Calculated properties

Q: What does PET-OMAD-S (machine-learned potential) give for the scandium indium oxide ScInO3 [No. 161] (-4.5% (0001) biaxial strain, out-of-plane dimension fixed) (remark: without LO-TO splitting)?
A: The highest-frequency Γ mode without LO–TO splitting is 717 cm⁻¹.

Q: What does DFT-LDA give for YIr2Si2 [I4/mmm] (at 6 GPa)?
A: The near-Fermi-level density of states (DOS, window half-width ≈ 0.2 eV) is 0.337 states/eV per atom.

Task: estimate the PW91 result for CsCl-type nickel monosilicide.
Answer: near-Fermi-level density of states (DOS, window half-width ≈ 0.2 eV) 0.328 states/eV per atom and average vF 6.962 10⁵ m/s

Task: estimate the DFT (PBE) result for the titanium zirconium oxide TiZrO4 [No. 166] (external pressure of 3 GPa).
Answer: cell volume per atom 10.2 Å³ per atom